Computed values

* rubidium zirconium titanium antimonide (Rb₄ZrTiSb₄) in I222: r²SCAN calculated Eg^dir 0.477 eV
* K₂Mg₂SbBi in Pmma: MACE-MPA-0 (machine-learned potential) E − E(P4mm ordering) 2.593 meV per atom
* La₅SbBi₄ in I4/m: HSE (remark: doubtful: it includes the strain energy of another functional's geometry) enthalpy of formation -1.36 eV/atom
* CB₄Cl₆O in R3m: PBEsol+D3(BJ) (remark: doubtful) harmonic average of the effective mass of holes over crystal directions 4.241 m0